Ba2Nb2O7 (space group C2/m) (under 16 GPa pressure) was studied in BEEF-vdW, where its atomic volume equals 14.2 Å3/atom. SrZn2As2 (space group P-3m1) was studied in PET-OMAD-S (machine-learned potential), where its atomic volume equals 21.8 Å3/atom. Ag2Pd2AuSn (space group P1) was studied in rev-vdW-DF2, where its atomic volume equals 17.0 Å3/atom. Within HSE06 hybrid DFT, BaMgPtO3 (space group C2/m) is found to have an atomic volume of 14.8 Å3/atom. LaYRhCu (space group Amm2) was studied in r2SCAN meta-GGA, where its atomic volume equals 22.6 Å3/atom. Within r2SCAN meta-GGA, AgCuSn2 (space group P4/mmm) is found to have an atomic volume of 20.1 Å3/atom. Cd4SSe2Te (space group P-4m2) (under 2 GPa pressure) was studied in HSE06 hybrid DFT, where its atomic volume equals 28.5 Å3/atom. Within DFT-LDA, VGeAs (space group I4mm) is found to have an atomic volume of 14.1 Å3/atom. Within AM05, CdLu2SiO6 (space group R-3) is found to have an atomic volume of 11.6 Å3/atom. Within DFT (PBEsol), TiSi3C4 (space group Amm2) is found to have an atomic volume of 11.0 Å3/atom. Pb3Si3Ge2 (space group Pmm2) was studied in DFT (PBEsol), where its atomic volume equals 27.5 Å3/atom. Ge4PbC3 (space group P3m1) was studied in DFT (PBEsol), where its atomic volume equals 16.1 Å3/atom.